First-principles data

At the DFT (r2SCAN) level, GdN2OTa (#33) shows a volume per atom of 12.6 Å3/atom.

According to r²SCAN+rVV10, Ba2Bi3O12SnSr2 (#146) has a volume per atom of 15.4 Å3/atom.

According to DFT (r2SCAN), BGeN4P (#24) has a volume per atom of 8.7 Å3/atom.

According to r²SCAN+rVV10, Cu2MgPbSnTe4 (#8) has a volume per atom of 27.6 Å3/atom.

At the HSE06+D3 level, SrBi2O4 (R-3m) shows a volume per atom of 18.7 Å3/atom.

At the DFT (r2SCAN) level, B2C2Y (#55) shows a volume per atom of 10.5 Å3/atom.

According to DFT-PBEsol, B2CrTa (#38) has a volume per atom of 9.7 Å3/atom.

According to r²SCAN+U, Cu2O11Ta4 (#13) has a volume per atom of 12.3 Å3/atom.